Calculated properties

MgAg2SiTe2S2 (C2, No. 5) | HSE06 | effective mass of electrons: 0.20 m_0
MnCoPd2Ni8 (I4mm, No. 107) | r2SCAN+rVV10 | density of states within about 0.4 eV of the Fermi energy: 0.941 states/eV per atom | spin polarisation of the electronic states near the Fermi level: -65.87 % | maximum local spin moment: 3.710 μ_B
MgZnSi2O6 (C2/c, No. 15) | HSE06 | length of lattice vector a: 9.745 Å | unit cell dimension b: 9.145 Å | unit-cell edge length c: 5.304 Å | ρ: 3.644 g cm⁻³ | nearest-neighbor distance averaged over all atoms: 1.693 Å | lattice parameter β (conventional cell): 111.2 degrees
La2Sc2HfZrPt4 (C222) | r2SCAN | incompressibility: 112 GPa
cesium monouranate (Cs2UO4) (I4/mmm, No. 139), (100)-oriented surface, thickness t = 10.9 Å | r2SCAN | theoretical VBM–CBM gap: 1.17 eV
Zr5RuFe4 (P4/mmm), (110) surface, 6.7 Å film | r2SCAN | density of states within about 0.2 eV of the Fermi energy: 0.886 states/eV per atom | spin polarisation of the electronic states near the Fermi level: -42.10 % | maximum local spin moment: 2.655 μ_B
SrScAgSe3 (Cmcm, No. 63) | PBEsol | effective mass of electrons: 0.72 m_0
ZrCuGa (F-43m, No. 216), Ti_Zr defect, 1/8 substitution | r2SCAN-L | density of states within about 0.4 eV of the Fermi energy: 0.239 states/eV per atom
Li2SiS3 (Cc) | r2SCAN | formation energy per atom: -1.23 eV per atom
CaNiRuGe2 (I-4m2, No. 119), neutral Ni_Ge defect, calculated in a cell of 25 atoms | HSE06 | density of states within about 0.4 eV of the Fermi energy: 0.375 states/eV per atom
Sr2MgAu4Ge3 (P-4m2, No. 115), Ni_Au defect (site 1 of 3), 1/16 substitution | PBEsol | ΔE_sub: 0.19 eV
RbSnBi (P63mc, No. 186), Pb_Sn defect, 1/8 substitution | HSE06 (remark: doubtful: it includes the strain energy of another functional's geometry) | ΔE_sub: 0.00 eV
YScN2 (C2, No. 5), neutral Va_Sc defect (site 3 of 3), calculated in a cell of 36 atoms | PBEsol+SOC (remark: doubtful: the moment doesn't fit the electron count, so bands are partly filled on this k-mesh) | total spin magnetic moment of the cell: 1.592 μ_B | maximum local spin moment: 0.187 μ_B | maximum on-site orbital magnetic moment (absolute value): 0.002 μ_B
CrGeO4 (I41md, No. 109) | LAK | density of states within about 0.4 eV of the Fermi energy: 0.154 states/eV per atom | spin polarisation of the electronic states near the Fermi level: 96.79 % | maximum local spin moment: 2.227 μ_B
Ti4SnSiN2 (P-6m2, No. 187) | r2SCAN+SOC | density of states within about 0.4 eV of the Fermi energy: 0.552 states/eV per atom
hexagonal yttria (P-3m1, No. 164), As_O defect (4-fold site), 11.1% As doping | r2SCAN | total spin magnetic moment of the cell: 1 μ_B | maximum local spin moment: 0.398 μ_B
CsCl-type rhodium aluminide, Nb_Al defect, 1/16 substitution | r2SCAN | length of lattice vector a: 2.996 Å | average bond length at the dopant site (8 nearest neighbors): 2.615 Å | relative variation of the volume per atom: 1.853 %
Ga2SSe2(010) (Cm, No. 8), thickness t = 9.4 Å | r2SCAN | VBM depth below vacuum: 5.94 eV
HfSn2SiO8 (Immm), (001) surface, 10.0 Å film | r2SCAN | theoretical min. direct gap: 2.002 eV
LaPtAs (P63/mmc, No. 194), Al_Pt defect, 1/8 substitution | AM05 (remark: doubtful: it includes the strain energy of another functional's geometry) | ΔE_sub: 1.87 eV
Ba3ScFe2O9 (P-3m1, No. 164) | HSE06 | density of states within about 0.4 eV of the Fermi energy: 0.121 states/eV per atom | spin polarisation of the electronic states near the Fermi level: 89.96 % | maximum local spin moment: 3.376 μ_B
La2PtAs(110) (Cmcm, No. 63), thickness t = 8.1 Å | PBEsol | density of states within about 0.2 eV of the Fermi energy: 0.717 states/eV per atom
nickel trifluoride (NiF3), film with its surfaces parallel to the (11-20) planes, around 10 angstroms thick, outermost fluorine swapped out for chlorine | WC | maximum local spin moment: 1.703 μ_B
In3GaP2Sb2 (Amm2, No. 38) | PBEsol | volume per atom: 28.3 Å3/atom
SrAu2AgZn2 (P-3m1) | r2SCAN | volume per atom: 20.7 Å3/atom
Hf2TiN(100) (Immm, No. 71), thickness t = 11.3 Å | TASK | vacuum work function: 2.16 eV
CuGeP2, (110) film, about 8 Å thick (on the ordered crystal's own axes), with Sb for the outermost P | PBEsol | vacuum work function: 4.78 eV
Li4MoO5 (P-1, No. 2) | HSE06 | theoretical largest Eg near the Fermi energy: 4.343 eV | theoretical energy separation between the highest filled and lowest empty states: 4.343 eV
Sc2RuSn, film with its surfaces parallel to the (110) planes, ~9 Å thick, indexed on the ordered crystal's axes, outermost Ru replaced by Rh | HSE06 | density of states within about 0.2 eV of the Fermi energy: 0.521 states/eV per atom
Sr3MnFeO7 (I4mm, No. 107), F_O defect (next to 1 Fe and 1 Mn), 1/28 substitution | PBEsol (remark: doubtful) | spin polarisation of the electronic states near the Fermi level: -30.90 % | total spin magnetic moment of the cell: 26.36 μ_B
TiRhCoIn (I-4m2, No. 119) | vdW-DF2 | density of states within about 0.4 eV of the Fermi energy: 0.660 states/eV per atom | maximum local spin moment: 0.966 μ_B
Cu4SiGeSe6 (Cm, No. 8) | rSCAN | theoretical VBM–CBM gap: 0.49 eV